First-principles data

[r²SCAN+rVV10] bare TaN(100), cubic phase, distorted, reaction Ru(C6H6)(chd) → C12H13Ru* + H* (by C-H scission, on the surface's metal atoms; Ru(C6H6)(chd) = (benzene)(1,3-cyclohexadiene)ruthenium), simulation cell cross-section 1.54 nm² (remark: a structure isn't fully relaxed; the ideal slab's distortion is peculiar to this cell): d_TS(C–H) of the bond cleaved in the reaction = 1.50 Å, lower limit on the imaginary-mode wavenumber at the TS = 698 cm-1, ZPE correction to the transition-state energy, relative to the separated reactants = -0.25 eV